Calculated properties

| compound | system | theory | remark | nuclear quadrupole coupling constant C_Q of ⁷¹Ga [MHz] | asymmetry parameter η of the electric field gradient tensor |
|---|---|---|---|---|---|
| melt-quenched amorphous InGaZnO4 (quench rate 3 K/ps) | Ga atom (bonded to 4 O; 3.53 Å from the defect) at an O vacancy holding one H (charge +1; as H on metal; the missing O was bonded to 2 In and 1 Ga; nearest metals Ga at 1.8 Å, In at 2.0 Å, In at 2.4 Å, Zn at 3.2 Å and Zn at 3.3 Å) | DFT-r2SCAN | such values missed their lab check; a learned potential made the glass | 22.4 | 0.34 |